First-principles data

Zn_6 on Si(111):CH3, one CH3 per outermost Si atom, lowest-energy 3D or upright configuration
functional: r2SCAN+rVV10
remark: may include a change of the surface itself
shortest Zn-Zn distance within the cluster: 2.54 Å
shortest distance to a surface H atom: 2.84 Å
net Bader charge on the cluster: 0.07 e
net Hirshfeld spin moment on the cluster: 0.0 μB
adhesion energy against the free cluster frozen in this shape (positive if bound): 0.60 eV